DFT results

r2SCAN predicts that MgGeTeO₆ [P312] has a heat of formation of -1.8 eV per atom.

DD-r²SCANH with spin-orbit coupling gives MgSnO3 [R3c] an E_g^dir − E_g (DD-r2SCANH) of 0.12 eV.

a hydrogen-like model (on r²SCAN's band mass) gives a P-on-Sn substitution (PSn) in rutile SnO₂ (remark: a hydrogen-like estimate) a donor level below the CBM (HSE06) of 0.03 eV and a deepest defect level from the nearest band edge (HSE06) of 0.03 eV.

r2SCAN gives the (101̄0) surface of Zr₄SiC₂ [P6₃/mmc] a vacuum work function of 3.2 eV.

r2SCAN gives ErTa2N4 [Cmcm] a compression modulus of 275 GPa.

r2SCAN gives ZnRu₂Nb [P4/mmm] a shear modulus μ of 99 GPa and a modulus of elasticity of 260 GPa.

r2SCAN gives the (101̄1) surface of AlB2-type Ga₂Ba [P6/mmm] a surface energy σ of 0.7 J/m^2.

r2SCAN gives NbZrSrBaO₆ [P4mm] a net magnetization of 0.0 Bohr magnetons per atom.

r²SCAN+rVV10 predicts that the (110) surface of WBa₂O₃F₄ [Cc] has a surface energy σ of 0.6 J/m^2.

r²SCAN+rVV10 gives Y2GaTe [Cmcm] a calculated density of 5.94 g/cm³, a decomposition energy (negative if stable) of 3 meV per atom, an atomization energy per atom of 4.76 eV per atom and a D(E_F) of 0.59 per eV per atom.

r²SCAN+rVV10 gives Pt6Si5 [P21/m] a compression modulus of 205 GPa.

LDA predicts that HoGeSi [Cmcm] has a compression modulus of 92 GPa.

r2SCAN gives a dilute Ni solute in Zr15NiSi16 [Cm] (remark: with the Ni on Si) a dopant solution energy of -0.44 eV, an E_sol(dopant) at the solubility limit of 0.47 eV, a volume change per dopant atom of -0.3 Å³ and a solute-vacancy binding energy of -0.72 eV.

r2SCAN gives the (221) surface of A15 BiNb₃ a surface energy σ of 1.9 J/m^2.

r2SCAN gives Pd₂CsTe₃ [P3̄m1] a cell volume per atom of 34 A^3/atom.

r2SCAN gives W₇VTa₂₄ [Fmmm] (remark: the magnetic order is undecided) a net magnetization of 0.0 Bohr magnetons per atom.

a search for surface states (r²SCAN+rVV10) predicts that Al₂Ag₂Te₃Se [C2] (remark: may differ on a face or cut of like energy) has a calculated in-gap extent of unoccupied surface states below the bulk CBM of 0.00 eV, a calculated in-gap extent of occupied surface states above the bulk VBM of 0.00 eV and a calculated energy range of the band gap covered by surface states of 0.00 eV.

r2SCAN gives Nb₈FeCa₇F₄₈ [P1̄] a compression modulus of 6 GPa.

PBEsol predicts that VLa₁₆Si₁₁ [P4̄] has a maximum magnetic moment on an individual atom of 3.01 μB, a magnetization of 0.00 T, a spin polarization ratio at the Fermi energy (absolute value) of 0.00 % and an E(lowest non-FM order) − E(FM) of -14 meV per magnetic atom.

r²SCAN+U gives GaAs₃O₆ [Cmc2₁] a calculated density of 4.18 g/cm³ and a decomposition energy (negative if stable) of 197 meV per atom.

r²SCAN+U gives TaMnCa₂O₆ [P2₁/m] a heat of formation of -3.1 eV per atom.

r2SCAN predicts that the (103) surface of GaHf₂ [I4/mcm] has a surface energy σ of 2.2 J/m^2.

r2SCAN predicts that NbBa₃O₆ [P1] has a compression modulus of 83 GPa.

r2SCAN predicts that Heusler SnCuRh₂ [Fm3̄m] has a calculated density of 11.05 g/cm³, a decomposition energy (negative if stable) of -87 meV per atom, an atomization energy per atom of 4.85 eV per atom and a D(E_F) of 0.39 per eV per atom.